Simulation summary

Compound & Method & Softest optical mode frequency at q = 0 (negative if unstable) [cm^-1] \\
\hline
C16 RhZr$_{2}$ & r2SCAN & 82.82 \\